Calculated properties

crystal, method, remark, penetration barrier through the sheet from the most stable site [eV]
one Ru atom on free-standing graphene with a divacancy whose 4 rim atoms are each terminated by one H, RPBE on r2SCAN+rVV10 geometries, not checked against measurements; leaving the opening costs more; a lower state that displaces an atom of the sheet isn't counted, 1.16
"one Ta atom on suspended single-layer h-BN with a 21.8° tilt GB made of 5-7 rings, N-N bonded", r2SCAN+rVV10, not checked against measurements, 4.82
"isolated Ta atom on defective free-standing ML 1H-NbS2 (one V_S, upper S sublayer)", rev-vdW-DF2, not checked against measurements, 1.72
"one zinc atom on an unsupported, defect-free monolayer of 1T-PtSe2", r2SCAN+rVV10, not checked against measurements, 2.06
isolated Ru atom on a suspended pristine GaS monolayer, RPBE on r2SCAN+rVV10 geometries, "not checked against measurements; the highest hop lies on one face, not in the crossing", 3.11
single titanium adatom on suspended monolayer MoTe2 (1H polytype) without defects, rev-vdW-DF2 on r2SCAN+rVV10 geometries, not checked against measurements; assumes that the spin changes freely, 3.19
"one Cr atom on suspended single-layer h-BN with a 21.8° tilt GB made of 5-7 rings, N-N bonded", r2SCAN+rVV10, not checked against measurements, 2.55
"one Rh atom on free-standing monolayer 1H-MoTe2 with two Te vacancies, one in each face and as close as they can be", HSE06+rVV10 on r2SCAN+rVV10 geometries, not checked against measurements; leaving the opening costs more, 0.58
one Y atom on free-standing monolayer 1H-WS2 with one W vacancy, r2SCAN+rVV10, not checked against measurements; leaving the opening costs more, 3.69
isolated Ir atom on a suspended pristine GaS monolayer, HSE06+rVV10 on r2SCAN+rVV10 geometries, not checked against measurements, 2.76
"one molybdenum atom on an unsupported, defect-free monolayer of 1T-PtSe2", rev-vdW-DF2 on r2SCAN+rVV10 geometries, not checked against measurements, 2.61
"Pt/InSe monolayer with one upper-face Se monovacancy (one Pt atom, no substrate)", r2SCAN+rVV10, not checked against measurements, 3.29
isolated Fe atom on a suspended pristine InSe monolayer, r2SCAN+rVV10, not checked against measurements; may not be converged; assumes that the spin changes freely, 1.23
isolated Ti atom on a suspended pristine GaSe monolayer, r2SCAN+rVV10, "not checked against measurements; the highest hop lies on one face, not in the crossing; a lower state that displaces an atom of the sheet isn't counted", 1.34
one Ti atom on free-standing monolayer InSe with one Se vacancy in the upper face, rev-vdW-DF2 on r2SCAN+rVV10 geometries, not checked against measurements; leaving the opening costs more; a lower state that displaces an atom of the sheet isn't counted, 1.64
"one Ir atom on free-standing pristine monolayer 1H-WSe2, at 4% biaxial tension", HSE06+rVV10 on r2SCAN+rVV10 geometries, not checked against measurements, 2.27
isolated Sc atom on a suspended pristine GaS monolayer, rev-vdW-DF2 on r2SCAN+rVV10 geometries, "not checked against measurements; the highest hop lies on one face, not in the crossing; a lower state that displaces an atom of the sheet isn't counted", 1.64
"one Zn atom on unsupported monolayer 1H-MoS2 with a 21.8° tilt boundary of pentagon-heptagon pairs, S-S bonded", HSE06+rVV10 on r2SCAN+rVV10 geometries, not checked against measurements; the saddle is unconfirmed, 0.96
Pt adatom on a free-standing 1H-MoTe2 monolayer with a V_Te2 column vacancy (top and bottom Te of the same column missing), rev-vdW-DF2 on r2SCAN+rVV10 geometries, not checked against measurements; leaving the opening costs more, 1.10
"one ruthenium atom on an unsupported, defect-free monolayer of 1T-PtS2", r2SCAN+rVV10, not checked against measurements; may not be converged; assumes that the spin changes freely, 2.13
"one tungsten atom on an unsupported 1T-TiS2 monolayer with two sulfur vacancies, one on each side, at the closest possible distance", r2SCAN+rVV10, not checked against measurements; the empty opening is metastable; assumes that the spin changes freely; a lower state that displaces an atom of the sheet isn't counted, 1.69
"one indium atom on an unsupported, defect-free monolayer of 1T-PtSe2", rev-vdW-DF2 on r2SCAN+rVV10 geometries, not checked against measurements, 1.93
one In atom on free-standing monolayer 1H-MoTe2 with one Mo vacancy, HSE06+rVV10 on r2SCAN+rVV10 geometries, not checked against measurements; assumes that the spin changes freely; leaving the opening costs more, 2.30
"one Al adatom on 2% biaxially tensile-strained free-standing monolayer 1H-MoS2 with two S vacancies, one on each face, as near as they can be", rev-vdW-DF2 on r2SCAN+rVV10 geometries, not checked against measurements, 1.88
Ni single atom + 2 V_Se2 (adjacent columns) in free-standing 1H-WSe2 monolayer, RPBE on r2SCAN+rVV10 geometries, not checked against measurements; assumes that the spin changes freely; leaving the opening costs more, 1.17
"Al/InSe monolayer with one upper-face Se monovacancy (one Al atom, no substrate)", r2SCAN+rVV10, not checked against measurements; a lower state that displaces an atom of the sheet isn't counted, 1.61
single copper adatom on suspended monolayer MoTe2 (1H polytype) without defects, r2SCAN+rVV10, not checked against measurements, 0.97
"one Ti atom on free-standing monolayer h-BN with a 21.8° tilt boundary of pentagons and heptagons, with N-N bonds", r2SCAN+rVV10, "not checked against measurements; a lower path may be missing; the highest hop lies on one face, not in the crossing", 3.18
Al adatom on suspended graphene containing a divacancy (DV), RPBE on r2SCAN+rVV10 geometries, not checked against measurements; leaving the opening costs more, 2.80
individual Mo atom on a free-standing 1H-WSe2 monolayer in which O occupies one Se site of the upper Se plane, rev-vdW-DF2 on r2SCAN+rVV10 geometries, not checked against measurements; assumes that the spin changes freely; a lower state that displaces an atom of the sheet isn't counted, 1.85
isolated Nb atom on a suspended pristine GaSe monolayer, r2SCAN+rVV10, "not checked against measurements; the top is a crossing of two electronic states; the highest hop lies on one face, not in the crossing", 2.41
"one magnesium atom on an unsupported 1T-SnS2 monolayer with two sulfur vacancies, one on each side, at the closest possible distance", r2SCAN+rVV10, not checked against measurements; may not be converged, 2.86